Relaxed structures from a DFT study of Re on Si's site at the 90° Shockley partial in Si (Fd-3m)

They can include metastable forms and reference structures, such as a clean host or a free molecule. Learned potentials proposed many of the starting structures, and made any amorphous part.

The defect in the dipole's cell (ReSi575, net moment 1 μB), relaxed in r2SCAN:
576
Lattice="18.8433 -18.9121 -0.0004 21.0148 18.9121 -0.0003 0 0 15.3992" pbc="T T T"
Si 23.082 -12.992 0.045
Si 18.671 -12.201 0.043
Si 25.255 -12.158 0.035
Si 11.931 -9.847 0.037
Si 18.64 -9.841 -0.002
Si 14.17 -9.047 0.003
Si 30.718 5.798 0.05
Si 26.254 9.057 0.006
Si 28.495 9.859 0.04
Si 15.167 12.169 0.033
Si 21.754 12.209 0.039
Si 17.34 13.003 0.044
Si 21.006 -16.152 0.108
Si 16.554 -15.347 0.099
Si 16.456 -12.987 0.053
Si 7.475 -6.654 0.058
Si 9.706 -5.786 0.051
Si 9.695 -3.37 0.071
Si 31.777 -2.886 0.127
Si 5.065 -2.748 0.115
Si 35.358 2.76 0.113
Si 8.646 2.897 0.128
Si 30.728 3.382 0.069
Si 4.339 3.567 0.105
Si 32.949 6.666 0.056
Si 23.968 12.998 0.055
Si 17.24 15.356 0.104
Si 23.869 15.358 0.101
Si 19.417 16.162 0.108
Si 37.943 -0.392 0.202
Si 2.479 0.402 0.203
Si 4.737 -0.392 0.267
Si 35.686 0.404 0.266
Si 31.334 -0.607 0.534
Si 9.088 0.619 0.534
Si 29.063 -0.617 1.421
Si 11.359 0.627 1.421
Si 15.744 -0.397 1.685
Si 22.416 -0.385 1.745
Si 18.006 0.394 1.746
Si 24.679 0.405 1.683
Si 26.371 -5.923 1.837
Si 26.433 -3.585 1.797
Si 13.149 -3.473 1.823
Si 19.902 -3.54 1.821
Si 28.648 -2.899 1.78
Si 15.449 -2.742 1.815
Si 22.138 -2.734 1.809
Si 18.285 2.742 1.807
Si 24.975 2.749 1.811
Si 11.775 2.909 1.781
Si 20.521 3.548 1.818
Si 27.275 3.484 1.821
Si 13.989 3.594 1.796
Si 14.051 5.933 1.836
Si 15.295 -9.837 1.932
Si 21.948 -9.843 1.916
Si 28.521 -9.797 1.86
Si 17.527 -9.053 1.918
Si 24.143 -9.037 1.904
Si 30.739 -6.787 1.855
Si 17.561 -6.691 1.874
Si 24.165 -6.693 1.861
Si 13.085 -5.853 1.88
Si 19.794 -5.899 1.863
Si 20.631 5.906 1.856
Si 27.339 5.864 1.879
Si 16.256 6.701 1.856
Si 22.864 6.692 1.864
Si 9.686 6.798 1.856
Si 16.273 9.045 1.896
Si 22.902 9.068 1.912
Si 11.905 9.809 1.86
Si 18.469 9.852 1.909
Si 25.141 9.857 1.945
Si 17.694 -16.141 2.031
Si 19.891 -15.348 2.024
Si 13.091 -13.015 1.986
Si 19.786 -12.993 1.974
Si 15.318 -12.207 1.972
Si 21.984 -12.198 1.964
Si 10.815 -9.023 1.963
Si 10.827 -6.619 1.964
Si 32.917 -5.981 1.964
Si 6.318 -5.885 1.988
Si 32.857 -3.649 2.04
Si 6.244 -3.513 2.027
Si 34.986 -2.756 2.039
Si 8.465 -2.648 2.033
Si 31.959 2.66 2.031
Si 5.437 2.768 2.041
Si 34.18 3.525 2.024
Si 7.566 3.66 2.041
Si 7.507 5.992 1.966
Si 29.597 6.63 1.962
Si 29.611 9.035 1.964
Si 18.434 12.205 1.963
Si 25.106 12.223 1.974
Si 20.629 12.998 1.959
Si 20.531 15.359 2.026
Si 22.73 16.148 2.035
Si 1.407 -0.402 2.122
Si 39.014 0.411 2.12
Si 34.619 -0.41 2.214
Si 5.804 0.421 2.215
Si 8.085 -0.31 2.395
Si 32.338 0.322 2.393
Si 12.372 -0.306 3.416
Si 28.049 0.315 3.415
Si 25.755 -0.395 3.584
Si 14.666 0.402 3.585
Si 29.651 -3.746 3.731
Si 16.553 -3.538 3.746
Si 23.204 -3.529 3.738
Si 18.814 -2.75 3.742
Si 25.426 -2.738 3.713
Si 12.024 -2.647 3.74
Si 19.084 -0.399 3.677
Si 21.339 0.41 3.676
Si 14.994 2.745 3.713
Si 28.399 2.657 3.738
Si 21.61 2.761 3.74
Si 17.216 3.531 3.736
Si 23.872 3.548 3.742
Si 10.773 3.758 3.732
Si 18.639 -9.841 3.848
Si 25.226 -9.824 3.833
Si 20.854 -9.048 3.836
Si 27.423 -9.049 3.787
Si 14.199 -6.666 3.809
Si 20.886 -6.689 3.793
Si 27.426 -6.729 3.767
Si 29.645 -6.052 3.768
Si 16.453 -5.901 3.794
Si 23.1 -5.885 3.781
Si 17.315 5.886 3.775
Si 23.975 5.909 3.782
Si 10.78 6.063 3.769
Si 12.999 6.74 3.766
Si 19.532 6.682 3.785
Si 26.226 6.678 3.809
Si 19.561 9.047 3.84
Si 13.004 9.06 3.786
Si 15.201 9.836 3.83
Si 16.554 -15.347 3.948
Si 16.456 -12.987 3.902
Si 23.083 -12.991 3.895
Si 18.671 -12.201 3.893
Si 25.255 -12.158 3.885
Si 11.931 -9.847 3.887
Si 14.17 -9.047 3.852
Si 7.474 -6.655 3.908
Si 9.705 -5.787 3.901
Si 9.695 -3.371 3.921
Si 30.728 3.382 3.919
Si 30.718 5.798 3.9
Si 32.949 6.666 3.905
Si 26.259 9.058 3.862
Re 21.784 9.85 3.855
Si 28.496 9.858 3.889
Si 15.17 12.17 3.884
Si 21.745 12.222 3.891
Si 17.342 13.005 3.894
Si 23.979 12.994 3.91
Si 21.006 -16.151 3.957
Si 31.777 -2.886 3.977
Si 5.067 -2.748 3.966
Si 35.358 2.76 3.963
Si 8.647 2.897 3.978
Si 4.339 3.568 3.955
Si 17.241 15.357 3.955
Si 23.869 15.36 3.954
Si 19.418 16.164 3.961
Si 4.736 -0.392 4.117
Si 37.943 -0.391 4.051
Si 2.479 0.403 4.051
Si 35.686 0.404 4.115
Si 31.334 -0.607 4.384
Si 9.089 0.619 4.385
Si 29.063 -0.617 5.27
Si 11.36 0.629 5.272
Si 15.744 -0.396 5.535
Si 24.679 0.406 5.534
Si 26.433 -3.585 5.647
Si 28.648 -2.899 5.63
Si 22.416 -0.385 5.595
Si 18.006 0.394 5.596
Si 11.777 2.911 5.631
Si 13.992 3.597 5.646
Si 28.521 -9.797 5.709
Si 30.739 -6.787 5.705
Si 17.561 -6.69 5.724
Si 24.165 -6.693 5.71
Si 13.086 -5.853 5.73
Si 19.793 -5.899 5.713
Si 26.371 -5.923 5.687
Si 13.149 -3.473 5.673
Si 19.902 -3.54 5.671
Si 15.45 -2.741 5.665
Si 22.138 -2.734 5.659
Si 18.285 2.742 5.657
Si 24.975 2.751 5.661
Si 20.52 3.549 5.669
Si 27.275 3.484 5.671
Si 14.055 5.936 5.686
Si 20.625 5.907 5.708
Si 27.339 5.865 5.729
Si 16.262 6.704 5.707
Si 22.857 6.687 5.704
Si 9.686 6.798 5.706
Si 16.286 9.049 5.749
Si 11.905 9.809 5.709
Si 13.091 -13.014 5.836
Si 19.786 -12.992 5.824
Si 15.318 -12.207 5.822
Si 21.984 -12.197 5.814
Si 15.295 -9.837 5.782
Si 21.947 -9.843 5.766
Si 17.527 -9.053 5.768
Si 10.817 -9.023 5.813
Si 24.143 -9.037 5.753
Si 10.828 -6.619 5.814
Si 32.917 -5.981 5.814
Si 6.319 -5.885 5.839
Si 7.508 5.992 5.816
Si 29.597 6.631 5.813
Si 29.613 9.036 5.815
Si 22.908 9.059 5.777
Si 25.146 9.849 5.797
Si 18.484 9.871 5.78
Si 18.444 12.221 5.814
Si 25.111 12.218 5.83
Si 20.638 13.025 5.831
Si 17.693 -16.14 5.881
Si 19.891 -15.348 5.874
Si 32.858 -3.649 5.89
Si 6.245 -3.513 5.877
Si 34.986 -2.756 5.89
Si 8.466 -2.647 5.883
Si 31.959 2.66 5.881
Si 5.437 2.769 5.89
Si 34.179 3.526 5.874
Si 7.566 3.661 5.891
Si 20.529 15.377 5.885
Si 22.73 16.155 5.886
Si 1.408 -0.397 5.971
Si 39.014 0.412 5.97
Si 34.619 -0.409 6.065
Si 5.804 0.422 6.065
Si 8.085 -0.31 6.244
Si 32.339 0.323 6.243
Si 12.375 -0.303 7.266
Si 28.049 0.315 7.265
Si 25.755 -0.395 7.434
Si 14.669 0.406 7.435
Si 19.084 -0.399 7.527
Si 21.34 0.409 7.526
Si 27.423 -9.049 7.636
Si 20.886 -6.689 7.642
Si 27.426 -6.729 7.616
Si 29.645 -6.051 7.618
Si 16.454 -5.901 7.644
Si 23.1 -5.885 7.63
Si 29.651 -3.746 7.581
Si 16.553 -3.538 7.596
Si 23.204 -3.528 7.587
Si 18.815 -2.75 7.592
Si 25.426 -2.738 7.563
Si 12.025 -2.645 7.59
Si 14.998 2.75 7.563
Si 28.399 2.657 7.588
Si 21.609 2.76 7.59
Si 17.221 3.54 7.586
Si 23.87 3.551 7.59
Si 10.773 3.758 7.582
Si 17.325 5.897 7.628
Si 23.972 5.917 7.637
Si 10.78 6.063 7.618
Si 13 6.74 7.615
Si 19.539 6.701 7.639
Si 13.005 9.06 7.634
Si 23.083 -12.991 7.745
Si 18.671 -12.2 7.742
Si 25.255 -12.158 7.734
Si 11.932 -9.847 7.737
Si 18.639 -9.84 7.698
Si 25.226 -9.824 7.683
Si 14.17 -9.046 7.703
Si 20.854 -9.047 7.685
Si 14.199 -6.666 7.659
Si 30.719 5.798 7.75
Si 26.228 6.68 7.658
Si 19.574 9.059 7.689
Si 26.272 9.06 7.714
Si 15.203 9.837 7.681
Si 21.782 9.863 7.705
Si 28.506 9.861 7.743
Si 15.17 12.171 7.734
Si 21.753 12.221 7.743
Si 17.342 13.007 7.745
Si 21.006 -16.15 7.808
Si 16.554 -15.346 7.799
Si 16.456 -12.987 7.753
Si 7.478 -6.653 7.758
Si 9.708 -5.785 7.752
Si 9.696 -3.369 7.771
Si 31.777 -2.885 7.827
Si 5.067 -2.746 7.815
Si 35.357 2.762 7.813
Si 8.647 2.898 7.828
Si 30.729 3.382 7.769
Si 4.339 3.568 7.804
Si 32.95 6.666 7.755
Si 23.97 13.001 7.756
Si 17.241 15.359 7.806
Si 23.87 15.361 7.802
Si 19.414 16.174 7.815
Si 37.941 -0.384 7.904
Si 2.48 0.405 7.902
Si 4.737 -0.391 7.966
Si 35.684 0.407 7.966
Si 31.334 -0.607 8.233
Si 9.089 0.62 8.234
Si 29.064 -0.617 9.12
Si 11.36 0.629 9.121
Si 15.745 -0.395 9.385
Si 22.416 -0.385 9.445
Si 18.007 0.396 9.445
Si 24.678 0.408 9.382
Si 26.371 -5.924 9.536
Si 26.433 -3.585 9.496
Si 13.15 -3.472 9.523
Si 19.902 -3.54 9.521
Si 28.648 -2.899 9.48
Si 15.45 -2.74 9.515
Si 22.138 -2.734 9.508
Si 18.286 2.745 9.507
Si 24.974 2.755 9.511
Si 11.776 2.91 9.48
Si 27.275 3.484 9.521
Si 13.991 3.596 9.496
Si 20.523 3.552 9.518
Si 14.054 5.935 9.536
Si 15.295 -9.836 9.632
Si 21.948 -9.843 9.615
Si 28.522 -9.797 9.558
Si 17.527 -9.053 9.618
Si 24.143 -9.037 9.603
Si 30.739 -6.787 9.555
Si 17.561 -6.69 9.574
Si 24.165 -6.693 9.56
Si 13.087 -5.852 9.58
Si 19.794 -5.899 9.563
Si 20.631 5.912 9.559
Si 27.339 5.865 9.579
Si 16.259 6.704 9.558
Si 22.863 6.706 9.567
Si 9.686 6.798 9.555
Si 16.282 9.048 9.602
Si 22.902 9.069 9.62
Si 11.906 9.809 9.558
Si 18.477 9.855 9.616
Si 25.134 9.851 9.635
Si 17.694 -16.138 9.732
Si 19.891 -15.347 9.724
Si 13.091 -13.014 9.686
Si 19.786 -12.992 9.674
Si 15.318 -12.207 9.672
Si 21.984 -12.197 9.663
Si 10.819 -9.023 9.665
Si 10.829 -6.618 9.664
Si 32.917 -5.981 9.664
Si 6.319 -5.885 9.688
Si 32.857 -3.649 9.739
Si 6.245 -3.512 9.726
Si 34.985 -2.755 9.74
Si 8.466 -2.647 9.733
Si 31.959 2.66 9.731
Si 5.437 2.769 9.74
Si 34.179 3.526 9.725
Si 7.566 3.661 9.74
Si 7.508 5.992 9.665
Si 29.597 6.631 9.663
Si 29.617 9.036 9.668
Si 18.441 12.21 9.662
Si 25.107 12.221 9.674
Si 20.638 13.008 9.674
Si 20.531 15.363 9.727
Si 22.729 16.154 9.734
Si 1.408 -0.397 9.82
Si 39.015 0.415 9.821
Si 34.618 -0.409 9.915
Si 5.804 0.423 9.915
Si 8.085 -0.31 10.094
Si 32.338 0.323 10.093
Si 12.374 -0.304 11.116
Si 28.05 0.315 11.115
Si 25.755 -0.395 11.282
Si 14.669 0.406 11.285
Si 29.651 -3.747 11.431
Si 16.553 -3.538 11.446
Si 23.204 -3.529 11.437
Si 18.815 -2.75 11.441
Si 25.426 -2.738 11.412
Si 12.025 -2.645 11.44
Si 19.084 -0.399 11.377
Si 21.34 0.41 11.376
Si 14.998 2.749 11.413
Si 28.399 2.657 11.438
Si 21.609 2.761 11.439
Si 17.221 3.54 11.436
Si 23.871 3.55 11.442
Si 10.773 3.758 11.431
Si 18.64 -9.841 11.548
Si 25.226 -9.824 11.532
Si 20.854 -9.048 11.535
Si 27.423 -9.049 11.485
Si 14.2 -6.666 11.51
Si 20.886 -6.689 11.492
Si 27.425 -6.729 11.466
Si 29.644 -6.052 11.467
Si 16.454 -5.901 11.494
Si 23.1 -5.885 11.48
Si 17.324 5.897 11.478
Si 23.971 5.913 11.487
Si 10.779 6.063 11.468
Si 12.998 6.74 11.466
Si 19.539 6.701 11.489
Si 26.225 6.678 11.508
Si 13.001 9.06 11.485
Si 19.571 9.059 11.534
Si 15.197 9.836 11.531
Si 21.784 9.855 11.545
Si 16.554 -15.346 11.649
Si 16.456 -12.987 11.603
Si 23.083 -12.991 11.595
Si 18.671 -12.201 11.593
Si 25.255 -12.158 11.584
Si 11.933 -9.847 11.589
Si 14.171 -9.046 11.553
Si 7.476 -6.654 11.607
Si 9.706 -5.786 11.601
Si 9.696 -3.37 11.621
Si 30.728 3.382 11.619
Si 30.718 5.798 11.6
Si 32.949 6.666 11.606
Si 26.256 9.059 11.557
Si 28.496 9.859 11.588
Si 15.169 12.169 11.584
Si 21.753 12.214 11.592
Si 17.342 13.003 11.594
Si 23.968 13 11.605
Si 21.006 -16.151 11.658
Si 31.776 -2.885 11.677
Si 5.066 -2.747 11.664
Si 35.358 2.761 11.663
Si 8.647 2.897 11.678
Si 4.339 3.568 11.654
Si 17.241 15.356 11.654
Si 23.869 15.36 11.65
Si 19.417 16.165 11.659
Si 4.737 -0.392 11.816
Si 37.943 -0.39 11.751
Si 2.479 0.404 11.751
Si 35.686 0.405 11.816
Si 31.334 -0.607 12.083
Si 9.089 0.619 12.084
Si 29.063 -0.618 12.97
Si 11.36 0.628 12.971
Si 15.744 -0.395 13.235
Si 24.679 0.404 13.232
Si 26.433 -3.585 13.345
Si 28.648 -2.899 13.33
Si 22.416 -0.386 13.294
Si 18.007 0.395 13.295
Si 11.776 2.91 13.33
Si 13.991 3.596 13.346
Si 28.519 -9.798 13.408
Si 30.738 -6.787 13.404
Si 17.561 -6.69 13.423
Si 24.165 -6.693 13.41
Si 13.086 -5.853 13.43
Si 19.794 -5.899 13.412
Si 26.371 -5.923 13.386
Si 13.149 -3.472 13.372
Si 19.902 -3.54 13.37
Si 15.45 -2.741 13.365
Si 22.138 -2.735 13.358
Si 18.286 2.744 13.357
Si 24.975 2.749 13.359
Si 20.522 3.55 13.369
Si 27.275 3.484 13.371
Si 14.053 5.934 13.386
Si 20.63 5.909 13.409
Si 27.338 5.865 13.429
Si 16.258 6.704 13.408
Si 22.863 6.7 13.418
Si 9.685 6.798 13.405
Si 16.28 9.048 13.45
Si 11.902 9.809 13.407
Si 13.092 -13.015 13.536
Si 19.786 -12.993 13.524
Si 15.319 -12.207 13.522
Si 21.984 -12.198 13.513
Si 15.296 -9.837 13.482
Si 21.948 -9.843 13.465
Si 17.528 -9.053 13.468
Si 10.815 -9.023 13.514
Si 24.144 -9.037 13.453
Si 10.828 -6.619 13.514
Si 32.916 -5.981 13.513
Si 6.318 -5.886 13.538
Si 7.507 5.992 13.515
Si 29.596 6.63 13.513
Si 29.61 9.035 13.514
Si 22.897 9.062 13.461
Si 25.128 9.848 13.486
Si 18.476 9.854 13.464
Si 18.441 12.209 13.513
Si 25.105 12.219 13.524
Si 20.638 13.005 13.523
Si 17.694 -16.141 13.581
Si 19.891 -15.349 13.574
Si 32.857 -3.649 13.589
Si 6.244 -3.513 13.576
Si 34.986 -2.756 13.589
Si 8.465 -2.648 13.582
Si 31.959 2.66 13.581
Si 5.437 2.769 13.59
Si 34.18 3.525 13.574
Si 7.566 3.661 13.59
Si 20.532 15.36 13.574
Si 22.73 16.153 13.583
Si 1.408 -0.399 13.67
Si 39.014 0.411 13.67
Si 34.619 -0.409 13.764
Si 5.804 0.422 13.765
Si 8.084 -0.311 13.944
Si 32.338 0.323 13.943
Si 12.373 -0.304 14.966
Si 28.049 0.315 14.965
Si 25.755 -0.396 15.133
Si 14.668 0.405 15.135
Si 19.083 -0.4 15.226
Si 21.339 0.408 15.225
Si 27.422 -9.049 15.336
Si 20.886 -6.689 15.342
Si 27.426 -6.729 15.316
Si 29.645 -6.052 15.318
Si 16.453 -5.901 15.343
Si 23.1 -5.885 15.33
Si 29.651 -3.747 15.281
Si 16.553 -3.538 15.296
Si 23.204 -3.529 15.287
Si 18.814 -2.751 15.291
Si 25.426 -2.739 15.262
Si 12.025 -2.646 15.289
Si 14.997 2.748 15.262
Si 28.399 2.657 15.288
Si 21.61 2.758 15.289
Si 17.22 3.538 15.286
Si 23.872 3.542 15.29
Si 10.772 3.757 15.281
Si 17.323 5.894 15.327
Si 23.972 5.903 15.333
Si 10.778 6.062 15.318
Si 12.997 6.739 15.315
Si 19.537 6.698 15.339
Si 12.998 9.059 15.334
Si 25.226 -9.824 15.383
Si 20.854 -9.048 15.385
Si 14.199 -6.666 15.359
Si 26.223 6.676 15.359
Si 19.566 9.056 15.383
Si 15.193 9.835 15.377
Si 21.777 9.852 15.388
